Simulation summary

Ti4CN3 in Pm-3m by PBE => density of states within about 0.2 eV of the Fermi energy 0.352 states/eV per atom
3R-CaSi2 in R-3m, at 2 GPa by PBEsol => density of states within about 0.2 eV of the Fermi energy 0.253 states/eV per atom, average band velocity magnitude at EF 4.085 10⁵ m/s, directionally averaged bare plasma frequency 2.471 eV, Drude ħω_p (c-axis component) 2.957 eV, direction-averaged ρλ 36.90 10⁻¹⁶ Ω m², resistivity–mean free path product in the basal plane 38.44 10⁻¹⁶ Ω m²
h-TiAl2 by PBEsol => density of states within about 0.2 eV of the Fermi energy 0.433 states/eV per atom, Hill shear modulus 85.94 GPa, E_VRH 206.4 GPa, Poisson's ratio (Hill) 0.201, longitudinal sound speed in the polycrystalline material 7.960 km/s, polycrystalline transverse sound velocity 4.872 km/s
NbAlC in P4/nmm, tetragonal by LAK => density of states within about 0.2 eV of the Fermi energy 0.429 states/eV per atom